Simulation summary

crystal & symmetry & case & functional & remark & absorption onset (α = 1 μm⁻¹) [eV] \\
\hline
AgCu6VMo5O24 & P1 & gap: HSE06, wavelength: 589, thickness: 30 & r2SCAN+U with independent particles and HSE06's gap, where absorption reaches 1 per μm & by direct transitions alone, 0.03 eV above the indirect gap & 2.45 \\
La2Zr2O5S2 & I4/mmm & - & r2SCAN with independent particles and HSE06's gap, where absorption reaches 1 per μm & 0.71 eV above the gap & 3.98 \\